First-principles data

| Crystal | System | Functional | Remark | Result |
|---|---|---|---|---|
| gaseous RuHCl3 | name: trichlorohydridoruthenium | G0W0@ωB97X-D3(BJ)//ωB97X-D3(BJ) | not checked against measurements; a ground state's spin is unsure | binding energy of occupied level 7 (counted from the highest, with levels of like energy grouped) 25.3 eV |
| gaseous ZrCl4(NMe3) | name: tetrachloro(trimethylamine)zirconium | G0W0@ωB97X-D3(BJ)//ωB97X-D3(BJ) | not checked against measurements | binding energy of occupied level 7 (counted from the highest, with levels of like energy grouped) 13.3 eV; binding energy of occupied level 8 (counted from the highest, with levels of like energy grouped) 14.0 eV; binding energy of occupied level 9 (counted from the highest, with levels of like energy grouped) 14.3 eV; binding energy of occupied level 10 (counted from the highest, with levels of like energy grouped) 15.1 eV; binding energy of occupied level 11 (counted from the highest, with levels of like energy grouped) 17.0 eV; binding energy of occupied level 12 (counted from the highest, with levels of like energy grouped) 17.5 eV |